Calculated properties

Formula & Space group & Method & Remark & Magnetization M [μB/atom] \\
\hline
Al3O7SmSr & Cmm2 & r²SCAN & 4f moments left out & 0.0 \\
La15Ni8O32 & Cm & r2SCAN+U & the magnetic order is undecided & 0.2 \\